{"formula": "threefold-coordinated Si atom with one dangling bond and three O neighbours, near the interface between SiO₂ and Si₀.₇₅Ge₀.₂₅(001) strained to the Si lattice", "case": "3.6 Å into the amorphous SiO2 from interface 2, total charge 0, reaction: Si• + HF → Si-F + H", "xc": "r2SCAN+rVV10", "remark": "one path at one site in one model; the released atom ends up bonded, not free; not checked against measurements", "IS energy referenced to the separated reactants, neutral dangling bond and gas-phase HF [eV]": -0.58, "apparent activation energy relative to the separated neutral dangling bond and gas-phase HF [eV]": 0.43, "ΔE_rxn (separated reactants → separated products) [eV]": -1.10}
{"formula": "Si dangling bond (backed by two Si and one O) near the interface of SiO2 on Si(001) (model 3)", "case": "0.7 Å into the Si from interface 2, total charge 0, reaction: Si• + HF → Si-F + H", "xc": "RPBE", "remark": "one path at one site in one model; the released atom ends up bonded, not free; not checked against measurements", "IS energy referenced to the separated reactants, neutral dangling bond and gas-phase HF [eV]": 0.82, "final-state energy relative to the isolated neutral dangling bond and gas-phase HF [eV]": 0.02, "ΔE_rxn (separated reactants → separated products) [eV]": 0.63}